First-principles data

With PBE+D3(BJ), we obtain for Ta2NbMoSe8 (Imm2) (biaxial ε_∥ = +1.2%, (010) plane) an a-axis length of 3.431 Å, a b lattice parameter of 25.09 Å, a unit cell dimension c of 5.944 Å, a density of 7.675 g cm⁻³, an average nearest-neighbour interatomic distance of 2.579 Å and a shortest Mo–neighbor distance in the first coordination shell of 2.554 Å.

With PBE, we obtain for BaSrRu2O6 (Imm2) an a-axis length of 5.646 Å, a b lattice parameter of 7.979 Å, a unit cell dimension c of 5.691 Å, a density of 6.776 g cm⁻³ and an average nearest-neighbour interatomic distance of 2.126 Å.

With PBE, we obtain for Cd2ZnTe3 (Cm) (-1% [001] uniaxial strain) an a-axis length of 23.75 Å, a b lattice parameter of 4.596 Å, a unit cell dimension c of 7.857 Å, a density of 5.510 g cm⁻³, an average nearest-neighbour interatomic distance of 2.751 Å and a shortest Zn–neighbor distance in the first coordination shell of 2.679 Å.

Calculations on B20 OsSi with PBEsol yield an a-axis length of 4.749 Å, a density of 13.54 g cm⁻³, an average nearest-neighbour interatomic distance of 2.380 Å and a minimum distance from Os to any other atom of 2.380 Å. As measured, it has a = 4.729 Å (cubic) and a density of 13.71 g/cm³ (FeSi type).

With PBEsol, we obtain for Ti3VSi4 (Pmmm) an a-axis length of 3.503 Å, a b lattice parameter of 4.179 Å, a unit cell dimension c of 7.522 Å, a density of 4.628 g cm⁻³ and an average nearest-neighbour interatomic distance of 2.557 Å.

Calculations on B2NP (R3m) (+2% biaxial strain in the (0001) plane) with PBE yield an a-axis length of 2.973 Å, a unit cell dimension c of 14.40 Å, a density of 3.010 g cm⁻³, an average nearest-neighbour interatomic distance of 1.708 Å, a shortest N–neighbor distance in the first coordination shell of 1.585 Å and a longest center-to-vertex distance in the N coordination polyhedron of 1.787 Å.

With PBEsol, we obtain for La2ScAlO6 (P4/mmm) (at 3 GPa) an a-axis length of 3.907 Å, a unit cell dimension c of 7.688 Å, a density of 6.308 g cm⁻³, an average nearest-neighbour interatomic distance of 2.059 Å and a mean distance between the scandium site and the 6 closest atoms of 1.981 Å.

Calculations on Fe (Fm-3m) with PBEsol (remark: doubtful) yield an a-axis length of 3.405 Å, a density of 9.395 g cm⁻³ and an average nearest-neighbour interatomic distance of 2.408 Å. In experiments on it, a = 3.59 Å (γ, fcc). In experiments on Fe (cubic), the density is 7.86 g/cm³ (293 K).

With PBEsol, we obtain for KLaTi2O6 (Amm2) (-1% biaxial strain in the (001) plane) an a-axis length of 7.723 Å, a b lattice parameter of 5.440 Å, a unit cell dimension c of 5.534 Å, a density of 5.281 g cm⁻³, an average nearest-neighbour interatomic distance of 2.070 Å and a shortest O–neighbor distance in the first coordination shell of 1.884 Å.

With PBEsol, we obtain for Sr3LaTaAl3O12 (Amm2) (+1.6% [100] uniaxial strain) an a-axis length of 3.941 Å, a b lattice parameter of 10.79 Å, a unit cell dimension c of 10.82 Å, a density of 6.178 g cm⁻³, an average nearest-neighbour interatomic distance of 2.041 Å and a shortest O–neighbor distance in the first coordination shell of 1.869 Å.

With PBEsol, we obtain for FeAsI (Pmn2_1) an a-axis length of 3.652 Å, a b lattice parameter of 5.151 Å, a unit cell dimension c of 5.972 Å, a density of 7.617 g cm⁻³ and an average nearest-neighbour interatomic distance of 2.405 Å.

Calculations on PdCdSi (Fmmm) (at a pressure of 4.5 GPa) with PBEsol yield an a-axis length of 5.408 Å, a b lattice parameter of 7.823 Å, a unit cell dimension c of 9.141 Å, a density of 8.482 g cm⁻³, an average nearest-neighbour interatomic distance of 2.610 Å and a shortest Pd–neighbor distance in the first coordination shell of 2.570 Å.